| Crystal | System | Theory | Wiberg bond index between Cd and the carboxyl O of the ligand | Smallest WBI between Cd and a coordinated water molecule | Highest Wiberg bond index (WBI) between Cd and a coordinated water molecule |
|---|---|---|---|---|---|
| aqueous [Cd(C2H3O2)(H2O)6]⁺ | pentagonal bipyramidal, singlet, ligand bound by 1 carboxyl O; ligand, in any protonation state: acetate | ωB97M-V/SMD//B3LYP-D4 with no outer waters | 0.15 | 0.07 | 0.11 |